First-principles data

Zn2SiO4 (space group I-42d), neutral Si vacancy, 28-atom cell, from the pure elements by PBE => energy of formation 14.04 eV
IrRhAl2 (space group P4/mmm), neutral Ir vacancy, 32-atom cell, from the pure elements by r2SCAN (remark: doubtful) => energy of formation 1.71 eV
Hg2STe (space group P63mc, no. 186), neutral S self-interstitial (S_i), 32-atom cell, μi = μi(pure element) by PBEsol => energy of formation 1.67 eV
TaNbC2 (space group R-3m, no. 166), neutral Ta antisite on the Nb site (TaNb), 28-atom cell, μi = μi(pure element) by MACE-MPA-0 (machine-learned potential) => energy of formation -0.19 eV
cubic double perovskite Ba2YNbO6, neutral Y antisite on the Ba site (YBa), 30-atom cell, μi = μi(pure element) by TPSS (remark: doubtful: it includes the strain energy of another functional's geometry) => energy of formation 2.08 eV
A7 Sb, neutral interstitial B (B_i), 32-atom cell, μi = μi(pure element) by SevenNet-l3i5 (machine-learned potential) => energy of formation 2.53 eV
NaInSe2 (space group R-3m), neutral Na-on-In antisite, 28-atom cell, from the pure elements by PW91 (remark: doubtful: it includes the strain energy of another functional's geometry) => energy of formation 1.25 eV
SnSiO4 (space group C2221), neutral Sn vacancy, 24-atom cell, from the pure elements by PBEsol (remark: doubtful: it includes the strain energy of another functional's geometry) => energy of formation 11.32 eV
MgCdTe2 (space group P3m1), neutral Mg interstitial, 36-atom cell, from the pure elements by WC => energy of formation 0.46 eV
WMoSe2Te2 (space group P-6m2, no. 187), neutral Se vacancy defect (VSe), biaxial ε∥ = -0.75%, (0001) plane in the ordered lattice's basis, cell size 24 atoms, μi at pure-element values by MACE-MPA-0 (machine-learned potential) (remark: doubtful: it includes the strain energy of another functional's geometry) => energy of formation 2.63 eV
Ga5AlP6 (space group P1), neutral P-on-Ga antisite (site 5 of 5), 24-atom cell, from the pure elements by revPBE (remark: doubtful: it includes the strain energy of another functional's geometry) => energy of formation 2.60 eV
MoVS2Se2 (space group P-6m2, no. 187), neutral vanadium vacancy defect (Va_V), 24-atom cell, μi = μi(pure element) by LDA (remark: doubtful: it includes the strain energy of another functional's geometry) => energy of formation 5.57 eV
Pb2ZrTiO6 (space group Imm2, no. 44), neutral Ti antisite on the Zr site (TiZr), 40-atom cell, μi = μi(pure element) by r2SCAN (remark: doubtful: it includes the strain energy of another functional's geometry) => energy of formation 1.03 eV
NbMoS4 (space group P-6m2, no. 187), neutral Mo vacancy defect (VMo), 24-atom cell, μi = μi(pure element) by PBE+D3(BJ) => energy of formation 6.87 eV
Mg2Sc (space group P63/mmc, no. 194), neutral Mg vacancy defect (VMg), Mg-rich limit, 24-atom supercell by PBEsol => energy of formation 1.23 eV
Sr4SiIBr3 (space group P-43m, no. 215), neutral Sr vacancy defect (VSr), 36-atom cell, μi = μi(pure element) by revPBE (remark: doubtful: it includes the strain energy of another functional's geometry) => energy of formation 1.22 eV